NiRh₃Pt (C2/m, monoclinic)
functional: r2SCAN meta-GGA
net moment: 0.4 μB/atom

EuCd2I6 (R-3m)
functional: r2SCAN+rVV10
net moment: 0.8 μB/atom

VPd12Zn3 (P4/mmm)
functional: r2SCAN meta-GGA
net moment: 0.0 μB/atom

Mn₂Co (Cmcm, orthorhombic)
functional: r2SCAN meta-GGA
net moment: 0.0 μB/atom